DFT results

## orthorhombic AuS2Br in C222_1, #20
LDA results
effective mass of electrons: 0.34 m0

## HfIrSb in P42/mmc
PET-OMat-S (machine-learned potential) results
mean atomic volume: 21.6 Å3/atom